{"compound": "chromous oxide", "space_group": "P42/mmc, #131", "method": "r²SCAN+U", "magnetic moment [μB per atom]": 0.00}
{"compound": "BaGa2GeSiO8", "space_group": "C2/c", "system": "no spin", "method": "r2SCAN", "cell volume per atom [Å³/atom]": 15.3}
{"compound": "V2NiH6", "space_group": "Cm", "system": "no spin", "method": "r2SCAN", "density ρ [g cm⁻³]": 5.01, "cohesive energy per atom [eV atom⁻¹]": 3.20, "density of states at the Fermi energy [per eV per atom]": 0.509}
{"compound": "Ti2Co2NiCuZnIn", "space_group": "P4/nmm", "method": "r2SCAN", "density ρ [g cm⁻³]": 8.01, "decomposition energy ΔE_d (compound minus competing phases) [meV atom⁻¹]": 13, "cohesive energy per atom [eV atom⁻¹]": 4.20, "density of states at the Fermi energy [per eV per atom]": 0.47}
{"compound": "Al2Ge3N4", "space_group": "P1, #1", "method": "r2SCAN", "computed minimum direct energy gap [eV]": 1.20}
{"compound": "hafnium tantalum selenide HfTa2Se4", "space_group": "Pnnm, #58", "method": "r²SCAN+rVV10", "E_form [eV atom⁻¹]": -0.96}
{"compound": "NiGaSbS4", "space_group": "Pmc21, #26", "method": "r²SCAN+rVV10", "cell volume per atom [Å³/atom]": 21.9}
{"compound": "B26P3", "space_group": "P-1, #2", "method": "r2SCAN", "density ρ [g cm⁻³]": 2.57, "decomposition energy ΔE_d (compound minus competing phases) [meV atom⁻¹]": 28, "cohesive energy per atom [eV atom⁻¹]": 6.11}
{"compound": "Pb5Ti6SnO18", "space_group": "Pmm2", "method": "r²SCAN+rVV10", "E_form [eV atom⁻¹]": -2.59}
{"compound": "lithium manganese fluoride LiMn2F9", "space_group": "P321, #150", "method": "HSE06", "cell volume per atom [Å³/atom]": 12.6}
{"compound": "cesium iron oxide CsFeO2", "space_group": "Cmce, #64", "method": "r²SCAN+U", "density ρ [g cm⁻³]": 4.63, "decomposition energy ΔE_d (compound minus competing phases) [meV atom⁻¹]": 22}
{"compound": "bismuth orthoniobate", "space_group": "Cc, #9", "method": "r2SCAN", "density ρ [g cm⁻³]": 5.10, "cohesive energy per atom [eV atom⁻¹]": 5.53, "measured": "BiNbO4 (phase not stated): density 7.297 g/cm³ (from XRD lattice parameters)"}
{"compound": "chromium silver germanide CrAgGe2", "space_group": "Pbcm, #57", "method": "r2SCAN", "cell volume per atom [Å³/atom]": 17.7}
{"compound": "intermetallic Mn2IrPt", "space_group": "Cmmm, #65", "system": "(1 3 1) face", "method": "r2SCAN", "surface energy γ [J m-2]": 2.34}
{"compound": "gallium boride Ga7B3", "space_group": "Fm-3, #202", "method": "r2SCAN", "magnetic moment [μB per atom]": 0.00}
{"compound": "WRh3As5", "space_group": "P-6m2", "method": "r²SCAN+rVV10", "cell volume per atom [Å³/atom]": 18.0}